DFT results

[r2SCAN+U] MnInO2(BO3) in P21/c, no. 14 (remark: the magnetic order is undecided): max. atomic moment = 2.62 μB, spontaneous magnetization = 0.44 T, energetic preference for ferromagnetism over the lowest-lying alternative ordering = 0.0 meV per magnetic atom
[DFT-r2SCAN] Sr2TiSiO6 in P-1, no. 2: crystal density = 3.92 g/cm³, ΔE vs. competing phases = 90 meV per atom, cohesive energy (E_coh) = 6.27 eV atom⁻¹
[DFT-r2SCAN] TiTa2AgZnSn2Ge in P4bm, no. 100 (remark: the magnetic order is undecided): max. atomic moment = 0.82 μB, spontaneous magnetization = 0.04 T, Fermi-level spin polarization magnitude = 2 %, energetic preference for ferromagnetism over the lowest-lying alternative ordering = 1 meV per magnetic atom
[DFT-r2SCAN] CsOsO4 in I41/a: formation energy = -1.39 eV atom⁻¹
[DFT-r2SCAN] Ba2CuTaTe5 in P21/c, no. 14: calculated E_g = 1.51 eV
[DFT-r2SCAN] Cu4HfO4 in I41/a, no. 88: magnetic moment per atom = 0.00 μ_B/atom
[DFT-r2SCAN] NaCaAuHgAs2 in P21/m: modulus of rigidity (G) = 21 GPa, modulus of elasticity = 53 GPa
[DFT-r2SCAN] FePtGa in P63/mmc, no. 194: crystal density = 12.44 g/cm³, ΔE vs. competing phases = 87 meV per atom, cohesive energy (E_coh) = 4.78 eV atom⁻¹, DOS at E_F = 0.54 per eV per atom
[DFT-r2SCAN] Ca2CuNiN2 in P42/mnm, no. 136: mean atomic volume = 14.9 Å³/atom
[r2SCAN+rVV10] Mg10MnBi6Te2 in P3m1, no. 156: bulk modulus = 34 GPa
[r2SCAN+rVV10] Sn2GeO6 in P212121, no. 19: crystal density = 6.85 g/cm³, ΔE vs. competing phases = 18 meV per atom, cohesive energy (E_coh) = 5.04 eV atom⁻¹
[DFT-r2SCAN] MgZr(BO3)2 in C2/c, no. 15: bulk modulus = 176 GPa